Crystal; Symmetry; Theory; Permittivity at 633 nm (ε1); Permittivity at 633 nm (ε2)
MgPt2In4; R-3m; DFT-r2SCAN; -13; 11
VGaAl; I4/mmm; DFT-r2SCAN; 7.9; 20
Mg4ZrNb3N8; R-3m; DFT-r2SCAN; 3.6; 0.46
AuIn2Se; Cmc2_1; r2SCAN+rVV10; 6.1; 18
RuCuZn3; Cmcm; DFT-r2SCAN; -2.0; 17
Zr5Co2Au2; Cmce; DFT-r2SCAN; -0.34; 25
Pa2MgIr2; P4/mbm; DFT-r2SCAN; 2.3; 24
Mg4CuGa; C2/c; DFT-r2SCAN; -24; 23